Si2Zr [Cmcm], Au diffusion via vacancies, on Si's site, paired with a Si vacancy, axes c < a < b, rich limits from the pure elements or spontaneous vacancy formation, competing phases ignored by r2SCAN (remark: this method missed its lab check; diffusion in real samples may be far faster) -> diffusion activation energy at the equilibrium vacancy concentration under Zr-rich conditions 1.64 eV, diffusion activation energy at the equilibrium vacancy concentration under Si-rich conditions 2.43 eV
Re [P6_3/mmc], Fe diffusion via vacancies, substituting for Re, as a complex with a vacant Re site by r2SCAN (remark: this method missed its lab check on differences between solutes) -> activation energy of diffusion with equilibrium vacancies 4.76 eV, Q at fixed vacancy concentration 1.50 eV
RuSi [Pm-3m], Ga diffusion via vacancies, substitutional on the Ru site, paired with a Ru vacancy, chemical potentials limited by the elemental phases or spontaneous vacancy formation, competing compounds neglected by r2SCAN (remark: this method missed its lab check; may not be converged with the cell's size; diffusion in real samples may be far faster) -> diffusion activation energy at the equilibrium vacancy concentration under Ru-rich conditions 4.26 eV, diffusion activation energy at the equilibrium vacancy concentration under Si-rich conditions 3.99 eV
MoC [P-6m2], Pd migration by the vacancy mechanism, on C's site, paired with a vacancy of C, rich limits set by the pure elements or spontaneous vacancies, ignoring other compounds by PBEsol on r2SCAN geometries (remark: the same calculation in r2SCAN missed its lab check; an upper bound; diffusion in real samples may be far faster) -> diffusion activation energy at the equilibrium vacancy concentration under Mo-rich conditions 3.76 eV, diffusion activation energy at the equilibrium vacancy concentration under C-rich conditions 4.21 eV
CoSi2 [Fm-3m], Ca migration by the vacancy mechanism, on Si's site, paired with a vacancy of Si, rich limits set by the pure elements or spontaneous vacancies, ignoring other compounds by optB86b-vdW on r2SCAN geometries (remark: the same calculation in r2SCAN missed its lab check; an upper bound; diffusion in real samples may be far faster) -> diffusion activation energy at the equilibrium vacancy concentration under Co-rich conditions 1.85 eV, diffusion activation energy at the equilibrium vacancy concentration under Si-rich conditions 2.52 eV
C2SiTi3 [P6_3/mmc], Mn diffusion via vacancies, substituting for Si, as a complex with a vacant Si site by optB86b-vdW on r2SCAN geometries (remark: the same calculation in r2SCAN missed its lab check; diffusion in real samples may be far faster) -> activation energy of diffusion with equilibrium vacancies, referenced to bulk Si 3.12 eV
Al3Ti [I4/mmm], W diffusion via vacancies, W_Al + V_Al start, lowest-energy pair with W on the Ti site, rich limits from the elemental phases or spontaneous vacancy formation, competing phases ignored by r2SCAN (remark: this method missed its lab check; a lower, disordered structure isn't counted; an upper bound; diffusion in real samples may be far faster) -> diffusion activation energy at the equilibrium vacancy concentration under Ti-rich conditions 2.98 eV, diffusion activation energy at the equilibrium vacancy concentration under Al-rich conditions 3.56 eV
PtAl2 [Fm-3m], Ni migration by the vacancy mechanism, on Al's site, paired with a vacancy of Al, rich limits set by the pure elements or spontaneous vacancies, ignoring other compounds by PBEsol on r2SCAN geometries (remark: the same calculation in r2SCAN missed its lab check; diffusion in real samples may be far faster) -> diffusion activation energy at the equilibrium vacancy concentration under Pt-rich conditions 2.11 eV, diffusion activation energy at the equilibrium vacancy concentration under Al-rich conditions 3.41 eV
Al3Nb [I4/mmm], Mo diffusion via vacancies, Mo_Al + V_Al start, lowest-energy pair with Mo on the Nb site, rich limits from the elemental phases or spontaneous vacancy formation, competing phases ignored by optB86b-vdW on r2SCAN geometries (remark: the same calculation in r2SCAN missed its lab check; an upper bound; diffusion in real samples may be far faster) -> diffusion activation energy at the equilibrium vacancy concentration under Nb-rich conditions 2.23 eV, diffusion activation energy at the equilibrium vacancy concentration under Al-rich conditions 2.79 eV
RuTi [Pm-3m], Sb diffusion via vacancies, substitutional on the Ru site, paired with a Ru vacancy, chemical potentials limited by the elemental phases or spontaneous vacancy formation, competing compounds neglected by r2SCAN (remark: this method missed its lab check; a structure wasn't relaxed in its final electronic state; an upper bound; diffusion in real samples may be far faster) -> diffusion activation energy at the equilibrium vacancy concentration under Ru-rich conditions 6.89 eV, diffusion activation energy at the equilibrium vacancy concentration under Ti-rich conditions 5.19 eV
AlRh [Pm-3m], W diffusion via vacancies, substitutional on the Al site, paired with an Al vacancy, chemical potentials limited by the elemental phases or spontaneous vacancy formation, competing compounds neglected by PBEsol on r2SCAN geometries (remark: the same calculation in r2SCAN missed its lab check; diffusion in real samples may be far faster) -> diffusion activation energy at the equilibrium vacancy concentration under Rh-rich conditions 3.31 eV, diffusion activation energy at the equilibrium vacancy concentration under Al-rich conditions 5.25 eV
TiAlN2 [I41/amd], In migration by the vacancy mechanism, an ordered alloy, on N's site, paired with a vacancy of N by RPBE on r2SCAN geometries (remark: the same calculation in r2SCAN missed its lab check; an upper bound; diffusion in real samples may be far faster) -> equilibrium-vacancy diffusion activation energy with the chemical potential set by N2 4.72 eV
TaN [P-62m], Cu migration by the vacancy mechanism, on Ta's site, paired with a vacancy of Ta, rich limits set by the pure elements or spontaneous vacancies, ignoring other compounds by optB86b-vdW on r2SCAN geometries (remark: the same calculation in r2SCAN missed its lab check; may not be converged with the cell's size; diffusion in real samples may be far faster) -> diffusion activation energy at the equilibrium vacancy concentration under Ta-rich conditions 6.70 eV, diffusion activation energy at the equilibrium vacancy concentration under N-rich conditions 4.02 eV
Au [Fm-3m], Na diffusion via vacancies, substituting for Au, as a complex with a vacant Au site by optB86b-vdW on r2SCAN geometries (remark: the same calculation in r2SCAN missed its lab check on differences between solutes) -> activation energy of diffusion with equilibrium vacancies 1.12 eV, Q at fixed vacancy concentration 0.51 eV
AlOs [Pm-3m], Mo diffusion via vacancies, substitutional on the Al site, paired with an Al vacancy, chemical potentials limited by the elemental phases or spontaneous vacancy formation, competing compounds neglected by RPBE on r2SCAN geometries (remark: the same calculation in r2SCAN missed its lab check; diffusion in real samples may be far faster) -> diffusion activation energy at the equilibrium vacancy concentration under Os-rich conditions 6.61 eV, diffusion activation energy at the equilibrium vacancy concentration under Al-rich conditions 7.34 eV
CTa [Fm-3m], Cd diffusion via vacancies, substitutional on the Ta site, paired with a Ta vacancy, chemical potentials limited by the elemental phases or spontaneous vacancy formation, competing compounds neglected by RPBE on r2SCAN geometries (remark: the same calculation in r2SCAN missed its lab check; an upper bound; diffusion in real samples may be far faster) -> diffusion activation energy at the equilibrium vacancy concentration under Ta-rich conditions 7.50 eV, diffusion activation energy at the equilibrium vacancy concentration under C-rich conditions 7.09 eV
MoSi2 [I4/mmm], Re diffusion via vacancies, substitutional on the Mo site, paired with a Mo vacancy, chemical potentials limited by the elemental phases or spontaneous vacancy formation, competing compounds neglected by RPBE on r2SCAN geometries (remark: the same calculation in r2SCAN missed its lab check; may not be converged with the cell's size; a structure wasn't relaxed in its final electronic state; an upper bound; diffusion in real samples may be far faster) -> diffusion activation energy at the equilibrium vacancy concentration under Mo-rich conditions 9.42 eV, diffusion activation energy at the equilibrium vacancy concentration under Si-rich conditions 8.04 eV
V2N [P-31m], Ti migration by the vacancy mechanism, on V's site, paired with a vacancy of V, rich limits set by the pure elements or spontaneous vacancies, ignoring other compounds by r2SCAN (remark: this method missed its lab check; a lower path may be missing; diffusion in real samples may be far faster) -> diffusion activation energy at the equilibrium vacancy concentration under V-rich conditions 5.31 eV, diffusion activation energy at the equilibrium vacancy concentration under N-rich conditions 3.67 eV
Al3Ru2 [I4/mmm], Sc diffusion via vacancies, substitutional on the Al site, paired with an Al vacancy, chemical potentials limited by the elemental phases or spontaneous vacancy formation, competing compounds neglected by RPBE on r2SCAN geometries (remark: the same calculation in r2SCAN missed its lab check; an upper bound; diffusion in real samples may be far faster) -> diffusion activation energy at the equilibrium vacancy concentration under Ru-rich conditions 2.83 eV, diffusion activation energy at the equilibrium vacancy concentration under Al-rich conditions 3.95 eV
NTa2 [P-31m], In diffusion via vacancies, substitutional on the Ta site, paired with a Ta vacancy, chemical potentials limited by the elemental phases or spontaneous vacancy formation, competing compounds neglected by RPBE on r2SCAN geometries (remark: the same calculation in r2SCAN missed its lab check; diffusion in real samples may be far faster) -> diffusion activation energy at the equilibrium vacancy concentration under Ta-rich conditions 5.58 eV, diffusion activation energy at the equilibrium vacancy concentration under N-rich conditions 4.40 eV
CZr [Fm-3m], Os diffusion via vacancies, substitutional on the C site, paired with a C vacancy, chemical potentials limited by the elemental phases or spontaneous vacancy formation, competing compounds neglected by r2SCAN (remark: this method missed its lab check; diffusion in real samples may be far faster) -> diffusion activation energy at the equilibrium vacancy concentration under Zr-rich conditions 1.66 eV, diffusion activation energy at the equilibrium vacancy concentration under C-rich conditions 2.80 eV